DFT results

Q: What does PBE+D3(BJ) give for ZrCl3 in P63/mcm (+2% biaxial strain in the (11-20) plane, other dimensions held)?
A: The ⟨dNN⟩ is 2.551 Å, the shortest center-to-vertex distance in the Cl coordination polyhedron is 2.550 Å and the maximum distance from Cl to its first-shell neighbors is 2.552 Å.

Task: estimate the DFT (PBEsol) result for tetragonal Al2GaIn3Sb6 in P-4m2 (under biaxial strain of +2% in the (001) plane, other dimensions fixed).
Answer: ⟨dNN⟩ 2.750 Å, shortest center-to-vertex distance in the Sb coordination polyhedron 2.717 Å and maximum distance from Sb to its first-shell neighbors 2.840 Å